Calculated properties

With MACE-MPA-0 (machine-learned potential), we obtain for Ru₃OsTe₄Se₄ (space group C2/m) (under uniaxial strain of +1.5% in the [100] direction, other dimensions fixed) an energy relative to the unstrained cell of 2.334 meV/atom and a uniaxial stress, positive in tension of 2.296 GPa. Calculations on TiW6Al (space group R-3m) with PET-OMat-S (machine-learned potential) yield a formation energy of 0.03 eV per atom. With PBE0-1/3, we obtain for C₂₂H₁₄N₂O₂S (space group C2/c) a calculated smallest direct gap of 3.844 eV. With PET-OMat-S (machine-learned potential), we obtain for Sc₃Ag₃MnSe₈ (space group R3̄m) (remark: without LO-TO splitting) a highest zone-center phonon of 260 cm⁻¹.